crystal; space group; functional; result; experiment
VO(OH); Pna21; r²SCAN+rVV10; "maximum magnetic moment on an individual atom 1.52 μB; net magnetization 0.72 T; absolute DOS spin polarization at E_F 100 %; FM stabilisation energy against the most favourable competing order 23 meV per magnetic atom"; -
CsK2Pd2H3; I4/mmm; DFT (r2SCAN); magnetization M 0.00 μ_B/atom; -
Rh2TeBr5; C2/m, no. 12; r²SCAN+D4; formation energy -0.53 eV atom⁻¹; -
high-pressure clinoenstatite (MgSiO3); C2/c; hybrid DFT (HSE06); calculated electronic band gap 6.64 eV; MgSiO3 (enstatite, Pbca): band gap = 8.8 eV (300 K, normal-incidence specular reflectance)